Within HSE06, the (01-15) surface plane of Nb2Ru3Ge2 (R3m, No. 160) (outermost layer Ge, subsurface Ru and Nb, from the bulk band edges) is found to have a CBM depth below vacuum of 4.0 eV. The (10-10) surface of La3FeSiS7 (P63) (ending in half a plane of Fe over S) was studied in r²SCAN, where its magnetization integrated within the sphere around each topmost Fe atom equals 2.74 μ_B. Within r²SCAN with HSE06 band edges, a silicon antisite on the lithium site in Li5La5Si4N12 (P-4b2, No. 117) (growth environment most conducive to this defect, lattice site 2c (0, 0.5, 0)) (remark: further charges may be stable) is found to have a formation energy for E_F in the middle of the band gap of -0.25 eV. C on O's site next to Ga on Zr's site in monoclinic ZrO2 (P21/c) was studied in HSE06 (remark: the host may rearrange around C_O–Ga_Zr(+5); C_O–Ga_Zr(+5) may not be converged; C_O(+6) may not be converged; the host may rearrange around Ga_Zr(+2)), where its pair binding energy for Fermi level at the host's own trapped hole's level (positive if bound) equals 1.53 eV.